Calculated properties

Q: What does HSE06 give for oxygen-site fluorine neighboring titanium-site magnesium in tetragonal strontium titanate (charge 0, spin 1/2, on the O site with 4 Sr and 2 Ti at a mean 2.49 Å, about C1 symmetry, nucleus: Sr with 11 O at 2.61 to 2.92 Å and 1 F at 2.97 Å, 2.72 Å from the atom with the most spin) (remark: this charge is never the stable one; some of the distortion may be the host's own; the isotropic part lacks core polarization)?
A: The ⁸⁷Sr hyperfine principal value A1 (ordered by increasing magnitude) is 2.63 MHz, the ⁸⁷Sr hyperfine principal value A2 (ordered by magnitude) is 3.81 MHz and the ⁸⁷Sr A-tensor principal value A3 (ordered by increasing magnitude) is 3.99 MHz.